First-principles data

Formula, System, Theory, Remark, Result
"amorphous SiO2 with a methylated surface, used as a model of SiOCH, having 2.8 Si-CH3 and 1.4 OH per square nanometer", "reaction O-H* + Mo(cht)(CO)3 → O-Mo(CO)3(cht·H)* (Mo(cht)(CO)3 = tricarbonyl(cycloheptatriene)molybdenum), surface cell area 1.45 nm², p = 10 Pa", transition-state theory on rev-vdW-DF2//r2SCAN+rVV10, "this method missed its lab check on sticking probabilities; a lower path may exist; a structure isn't fully relaxed; one patch of a glass that a learned potential made; the product can fall back, so it assumes a further step that takes 1 s; the slab may have a lower form", "log10(net TOF / s⁻¹) at 150 °C, without competing reactions -10.5; log10(net TOF / s⁻¹) at 250 °C, without competing reactions -11.4; log10(net TOF / s⁻¹) at 350 °C, without competing reactions -12.0; log10(net TOF / s⁻¹) at 450 °C, without competing reactions -12.4"
free-standing (10-10)-cut membrane of corundum-structured Al2O3 (R-3c) comprising 8 cationic layers, "indexed on a 4.8 × 4.8 × 13.0 Å cell, 2×1 cell, bare, doped with 2 Mg for Al and 1 O vacancy per 123 Å² cell, dopants in the middle layers", r2SCAN+rVV10, not checked against measurements, solution energy (taking up rock-salt MgO and giving off corundum) 0.709 eV per Mg; magnitude of the dopant-induced change in the vacuum potential step across the slab 0.08 eV
Ti-for-Zr substitution in a monoclinic ZrO2(010) stack with TiN(001) electrodes on both sides and 5.5 extra O per nm², "in monoclinic ZrO2, 3.1 Å from the outermost electrode layer at interface 1, site with 7 O nearest neighbours, areal density 9.2×10¹³ cm⁻²", PBEsol, one site in one model; another form of the defect shifts it differently; only its sign was checked against measurements, electron barrier shift (positive for an increase in effective work function) -0.04 eV
Fe(acac)3 adsorbed on bare Cu(111), "not dissociated, surface concentration 0.67E14 cm-2", r2SCAN+rVV10, "partly dissociated, with a bond stretched by over 18%", "Bader net charge on the adsorbed molecule or its fragments -0.72 e; ΔΦ -1.43 eV; adsorbate magnetic moment, Hirshfeld spin analysis, magnitude 3.96 Bohr magnetons"
rock salt AlN with B on 12.5% of the cation sites, "stress-free, one quasi-random Al42B6N48 cell", PBEsol, the same calculation in r2SCAN+rVV10 missed its lab check, energy relative to the wurtzite phase 332.0 meV per formula unit
interstitial oxygen just below the silicon-terminated (111) surface of C54-phase TiSi2, "axes a < b < c, the most weakly bound atom of an adsorbed layer of 4.4 O atoms/nm² (3 per cell), with the others left on the surface, most stable site up to 2.15 Å deep", rev-vdW-DF2, "this method missed its lab check on pure metals; the clean surface is partly reconstructed; metastable, as a structure with a displaced host atom lies lower", E_rel with respect to O_ads 1.30 eV
CH2NC adsorbed on CoAl(110) exposing both Al and Co atoms, -, RPBE//rev-vdW-DF2, the same calculation in rev-vdW-DF2 missed its lab check, "E_form (ref. CH4(g), NH3(g), H2(g)) 3.56 eV"
CH2* dissociation to CH* + H* at the (110) surface of tungsten, -, r2SCAN+rVV10//rev-vdW-DF2, not checked against measurements, reaction energy for separately adsorbed reactants and products -1.08 eV
RuAl(110) with a terrace Cl coverage of 1.0 nm⁻², "etch step *AlCl + *Cl → AlCl2(g) (the Al is an adatom, and takes Cl from the terrace), 1.00 nm² slab cell", rev-vdW-DF2//r2SCAN+rVV10, not checked against measurements; a higher saddle may lie on the way; its electronic state is in doubt; r2SCAN+rVV10's magnetism here may be an artefact; the open-shell product is less sure, "maximum energy climb along the path through desorption, from any state to a later one 3.68 eV"
amorphous InGaO_x (In/Ga = 1/5), "O atom (of a hydroxyl; neighbours Ga at 1.87 Å (which has 5 O), In at 2.19 Å (5 O); H at 0.978 Å; 0.98 Å from the defect) at interstitial H (charge +1; as a hydroxyl; nearest metals Ga at 2.4 Å, Ga at 2.5 Å, In at 2.7 Å, Ga at 2.8 Å and Ga at 3.0 Å)", r2SCAN, such values missed their lab check; a learned potential made the glass, C_Q (e²qQ/h) of ¹⁷O 6.33 MHz; quadrupole asymmetry parameter η 0.75
interstitial O in a non-crystalline In-Ga-Zn mixed oxide (In:Ga:Zn = 2:1:3 by moles of metal), "at a site where it rests at charge 0 as a peroxide ion, with O bonded to Zn at 1.95 Å, Zn at 2.13 Å, In at 2.24 Å, and O bonded to Zn at 2.02 Å, Ga at 2.16 Å, Zn at 2.47 Å", HISS, "a learned potential made the glass; not checked against measurements, and a related check on crystals missed; a single hole may be bound too weakly; one site in one model; a lower form of another sort isn't counted", charge-state transition level (0/-) under the CBM 0.18 eV; charge-state transition level (0/-) referenced to the VBM 2.94 eV
otherwise H-covered 4H-SiC(11-20), "reaction C2H5* → H* + C2H4(g) (β-hydride elimination; the group's β H atom goes to the Si atom that bore the alkyl) at two bonded surface atoms (Si-C2H5 and C-H), 1.07 nm² cell", HSE06-D3(BJ)//r2SCAN+rVV10, not checked against measurements, activation energy 4.69 eV; barrier for the back reaction of the adsorbed products 3.30 eV